Calculated properties

1. Co3NiAl4 intermetallic [#156]: rVV10 polycrystalline transverse sound velocity 2.905 km s⁻¹, elastic Debye temperature θD 412.9 K
2. ZrScRu intermetallic [#47]: PET-OMat-S (machine-learned potential) G_VRH 52.13 GPa, VRH-averaged elastic modulus E 133.8 GPa, Poisson's ratio from the Hill-averaged bulk and shear moduli 0.283, polycrystalline longitudinal elastic wave velocity vl 5.018 km s⁻¹, polycrystalline transverse sound velocity 2.761 km s⁻¹, elastic Debye temperature θD 342.2 K
3. Cs6TeSO8F2 [#216], under biaxial strain of +1.5% in the (111) plane: PET-OMAD-S (machine-learned potential) strain energy Es 0.985 meV per atom, average in-plane stress (tensile positive) 0.475 GPa
4. I-WCu2S4: r2SCAN+rVV10 G_VRH 21.57 GPa, VRH-averaged elastic modulus E 52.88 GPa, elastic constant C11 122.0 GPa, elastic constant C12 14.39 GPa, elastic constant C13 12.70 GPa